Computed values

| compound | system | theory | remark | number of contacts from film Nb to electrode Sr, normalized by interface area [per nm²] | length of the shortest contact between niobium in the film and strontium in the electrode [Å] | interatomic distance averaged over Nb(film)···Sr(electrode) contacts [Å] | number of contacts from film K to electrode Sr, normalized by interface area [per nm²] | length of the shortest contact between potassium in the film and strontium in the electrode [Å] | interatomic distance averaged over K(film)···Sr(electrode) contacts [Å] |
|---|---|---|---|---|---|---|---|---|---|
| a shorted capacitor of tetragonal (P4mm) KNbO3 (001) between SrO-ended SrVO3(001) electrodes | 17 cation planes thick, ending in NbO2, cubic perovskite SrVO3 strained to fit the film, abrupt single-domain model, at the interface that the polarization points toward | r2SCAN+rVV10 | not checked against measurements | 25.4 | 3.50 | 3.50 | 6.3 | 4.08 | 4.08 |
| (001)-oriented SrMoO₃/P4mm-KNbO₃/SrMoO₃ heterostructure with SrO-terminated electrodes under short-circuit boundary conditions | 17 cation planes thick, ending in NbO2, cubic perovskite SrMoO3 strained to fit the film, abrupt single-domain model, at the interface that the polarization points away from | r2SCAN+rVV10 | not checked against measurements | 25.4 | 3.47 | 3.47 | 6.3 | 4.04 | 4.04 |